Computed values

PBEsol predicts that tetragonal SrCu2SiS4 (space group I-42m, tetragonal) has an enthalpy of formation of -0.93 eV/atom.